compound & space group & system & theory & remark & result & observed \\
\hline
Y₃Pt & Pnma & - & r²SCAN & - & net magnetic moment 0.14 μB per atom & - \\
Al₂CS & Pna2₁ & - & r²SCAN & - & formation energy -0.73 eV per atom & - \\
YBiTe3 & R3m & - & r2SCAN+rVV10 & - & shear modulus 20 GPa; Young's modulus 48 GPa & - \\
In₂Te₂Se & R3̄m & - & r2SCAN+rVV10 & - & volume 29.4 Å³ per atom & - \\
(312̄) Sm₂PdGa₃ surface & Cm & - & r²SCAN & - & surface energy 1.09 J/m² & - \\
Ba₂CoZr₃F₂₀ & P1 & - & HSE & - & computed least direct gap 3.00 eV & - \\
(101̄7) 6R-calcium digermanide surface & R3̄m & - & r2SCAN+rVV10 & - & surface energy 0.87 J/m² & - \\
perovskite lanthanum rhodate & - & - & r²SCAN & - & density 7.68 g/cm³; energy above competing phases -70 meV/atom; cohesive energy 5.97 eV/atom & density = 7.866 g/cm³ (perovskite, from unit-cell volume) \\
Pd₃Si & Pnma & - & r²SCAN & - & net magnetic moment 0.00 μB per atom & - \\
Er₃Pd₈Sb₄ & Fm3̄m & - & r²SCAN & 4f levels left out & computed band gap 0.00 eV & - \\
HgCd2Te3 & Cc & interstitial Na & the study of a defect (r2SCAN+rVV10, against HSE06's band edges) & - & defect's formation energy in mid-gap, under the growth that favours it 0.23 eV; interstitial's formation energy in mid-gap, from its element -1.32 eV & - \\
Sc3AuN & Pm-3m & - & r²SCAN & - & volume 16.9 Å³ per atom & - \\
Y₂Fe₂Co₁₅ & R3̄m & - & r²SCAN & - & density 8.08 g/cm³; energy above competing phases 18 meV/atom; cohesive energy 4.75 eV/atom; states at Fermi level 0.66 per eV per atom & - \\
Tl₃SbO₇ & Cmcm & - & r²SCAN & - & net magnetic moment 0.00 μB per atom & - \\
Sm2Pd2Cd & P4/mbm & - & r2SCAN+rVV10 & - & formation energy -0.80 eV per atom & - \\
(213̄1) CaPd₂Cu₃ surface & P6/mmm & - & r²SCAN & - & work function 3.97 eV & - \\
In₃₂SiP₃₁ & P4̄3m & - & r2SCAN+rVV10 & - & bulk modulus 70 GPa & - \\
Ti₄SnO₁₀ & P1̄ & - & r²SCAN & - & formation energy -3.00 eV per atom & - \\
Li₂ZnF₄ & C2/m & - & r²SCAN & - & volume 11.3 Å³ per atom & - \\
TaNb₂O₆ & P4₂/mnm & - & r²SCAN & - & formation energy -2.81 eV per atom & - \\
Cd₂SnSiP₄ & I4̄ & substitutional bismuth impurity at the tin site & r2SCAN, against HSE06's band edges & - & defect's donor level, below the conduction-band bottom 1.08 eV; defect's acceptor level, above the valence-band top 1.39 eV; defect's deepest level, from the nearer band edge 0.88 eV; peak of the defect's emission 0.90 eV; defect's classical barrier to capture 1.12 eV & - \\
Rh₂TaGa & Fm3̄m & - & r²SCAN & the magnetic order is undecided & largest atomic moment 0.22 μB; magnetisation 0.11 T; size of the spin polarisation at Fermi level 11 %; lead of parallel spins over the best other order 2 meV per magnetic atom & - \\
Li₇NbO₆ & R3 & - & HSE & - & computed band gap 5.37 eV & - \\
Y₂Te₂S & Fddd & - & r2SCAN+rVV10 & - & bulk modulus 43 GPa & - \\